Computed values

Calculations on substitutional copper on the palladium site (site 1 of 2) in TiAl3-type InPd3 (space group I4/mmm, no. 139) (1 in 24) with r²SCAN yield a ΔE_sub of 0.14 eV. With vdW-DF-cx, we obtain for Pt7Ge (space group Fm-3m) a density of states within about 0.4 eV of the Fermi energy of 0.967 states/eV per atom. Calculations on a neutral Si vacancy in HfGeSi2O8 (space group Immm) (48-atom cell, from the pure elements) with HSE06 (remark: doubtful: it includes the strain energy of another functional's geometry) yield an E_form of 14.94 eV. Calculations on Mo substituting for Hg in stannite Cu2HgGeS4 (space group I-42m) (1 in 4) with LDA (remark: doubtful: the moment doesn't fit the electron count, so bands are partly filled on this k-mesh) yield a net spin magnetic moment per cell of 0.505 μ_B and a maximum local spin moment of 0.300 μ_B. Calculations on the neutral hydrogen interstitial in IrRuLaP2 (space group P4/nmm, no. 129) (30-atom cell, from the pure elements) with PBEsol yield an E_form of 0.34 eV. Calculations on substitutional germanium on the nitrogen site in MoNa5NO4 (space group Cmcm, no. 63) (1 in 4) with PBEsol yield a ΔE_sub of 3.07 eV. With r²SCAN, we obtain for the (010) CrIn2TeO8 surface (space group Cmmm, no. 65) (10.3 Å film) an ionization potential (IP) of 6.66 eV. With PBEsol, we obtain for GaRh6Sc5 (space group Immm, no. 71) a calculated bandgap energy of 0.00 eV. With PBEsol, we obtain for substitutional antimony on the germanium site (site 2 of 3) in ordered Sn0.375Ge0.625 (space group Fmm2, no. 42) (1 in 20) a density of states within about 0.4 eV of the Fermi energy of 0.150 states/eV per atom. Calculations on the (100) ordered Hg0.2Zn0.8Te surface (space group Imm2, no. 44) (6.5 Å film) with HSE03 yield an ionization potential (IP) of 5.58 eV. Calculations on substitutional vanadium on the sulfur site in Bi2SO6 (space group C2/c, no. 15) (1 in 4) with r2SCAN+D3(BJ)-ATM yield a calculated maximum gap around the Fermi energy of 2.800 eV and a calculated energy separation between the highest filled and lowest empty states of 0.000 eV. Calculations on substitutional silver on the magnesium site (next to 3 Mg, 3 Pd and 1 Zn) in ZnPd2Mg6 (space group P-3m1, no. 164) (1 in 24) with HSE06 (remark: doubtful: the cell, or its vacuum, may be too small for this result) yield a ΔE_sub of -0.04 eV. With v2-sregTM, we obtain for a thin film exposing the (101) face of Zr6C2N (about 10 Å thick ({301} on the underlying tetragonal axes)) a work function of 3.29 eV. Calculations on substitutional arsenic on the tellurium site (site 2 of 2) in ordered WSSe0.5Te0.5 (space group P3m1, no. 156) (1 in 6) with HSE06 (remark: doubtful) yield a calculated maximum gap around the Fermi energy of 0.305 eV. With r²SCAN, we obtain for ZrBi2AgLiO4Se2 (space group I-4m2, no. 119) a Li2Bi2ZrO4Se2–Ag2Bi2ZrO4Se2 mixing energy (I4/mmm endmembers as reference) of 4.482 meV/atom. With HISS, we obtain for ordered Si0.5Ge0.5 (space group P2_1/m, no. 11) a calculated smallest valence-to-conduction band gap at the same k-point of 1.368 eV. Calculations on the (101) TaTi surface (space group P4/mmm, no. 123) (10.3 Å film) with r²SCAN yield an average nearest-neighbour interatomic distance of 2.688 angstrom, a distance between the top and bottom atomic planes of the slab of 9.248 angstrom and a minimum distance between any two atoms of 2.623 angstrom. With PBEsol, we obtain for F substituting for O (next to 1 Ga and 3 Sn) in CuSn2GaO4 (space group C2/m) (1 in 16) a ΔE_sub of 0.23 eV. Calculations on Cu4PtLa (space group P-6m2, no. 187) with PBEsol yield a density of states within about 0.4 eV of the Fermi energy of 0.465 states/eV per atom. Calculations on substitutional lutetium on the scandium site in Ni3IrSc2 (space group R-3m, no. 166) (1 in 8) with PBEsol yield a ΔE_sub of 0.08 eV. With r2SCAN+rVV10, we obtain for the (110) Zn2PdHf surface (space group F-43m, no. 216) (8.9 Å film) (remark: doubtful: it includes the strain energy of another functional's geometry) a surface energy σ of 1.82 J/m². With HSE06, we obtain for the (11-20) surface of MgHfSn2 (space group R-3m) (8.3 Å film) (remark: doubtful: it includes the strain energy of another functional's geometry) a surface energy σ of 0.92 J/m². With HSE06+D3(BJ), we obtain for a freestanding sheet of DySI (space group Pmmn, no. 59) (2 layers) (remark: not the ground state) a maximum local spin moment of 4.929 μ_B. Calculations on substitutional copper on the palladium site (site 2 of 3) in Pd4Zr3 (space group R-3, no. 148) (1 in 16) with rev-vdW-DF2 yield a density of states within about 0.4 eV of the Fermi energy of 0.789 states/eV per atom. Calculations on substitutional silicon on the carbon site in Nb4TiC4 (space group I4/m, no. 87) (1 in 16) with PBEsol yield a density of states within about 0.4 eV of the Fermi energy of 0.443 states/eV per atom. With PBEsol, we obtain for substitutional silicon on the aluminum site (3-fold site) in AlGa2N2As (space group P3m1, no. 156) (1 in 6) a ΔE_sub of 2.57 eV. With PBEsol, we obtain for Au6PdMg (space group Fmmm, no. 69) a θD^el of 196.4 K. With HSE06, we obtain for the (100) Cu2SrSiS4 surface (space group I-42m, no. 121) (15.3 Å film) an ionization potential (IP) of 5.58 eV. Calculations on neutral zirconium on the vanadium site in V2Zr3C5 (space group C2/m, no. 12) (30-atom cell, from the pure elements) with HSE06 (remark: doubtful: it includes the strain energy of another functional's geometry) yield an E_form of -1.38 eV. Calculations on the (10-10) rhombohedral barium bismuthate surface (space group R-3, no. 148) (3.6 Å film) with PBEsol yield an E_vac − E_CBM of 4.08 eV. With MS0, we obtain for the (100) Ga2PdIrLa surface (space group P4/nmm, no. 129) (4.3 Å film) (remark: doubtful) a density of states within about 0.2 eV of the Fermi energy of 0.462 states/eV per atom. Calculations on substitutional phosphorus on the nitrogen site (next to 6 Sc) in AlSc6N7 (space group R-3, no. 148) (1 in 14) with r2SCAN+D3(BJ) yield a calculated energy separation between the highest filled and lowest empty states of 0.170 eV.